## rock-salt NaH, ε_biax = +1% in the (001) plane
AM05 results
ε∞ (isotropic average): 3.212
n∞ (orientational average): 1.792
birefringence (ne − no): -0.009
measured: unstrained NaH (B1, Fm-3m): refractive index 1.47 (at 589 nm)

## orthorhombic TaNb2P3 [Amm2]
PET-OMat-S (machine-learned potential) results
lowest zone-center optical phonon frequency (negative if imaginary): 102.5 cm⁻¹